With r²SCAN, we obtain for orthorhombic SnO2 (No. 62) (cell parameters taken from PbO2) an average distance from each atom to its closest neighbor of 2.100 Å and a Sn-site bond length averaged over the 7 nearest neighbours of 2.211 Å.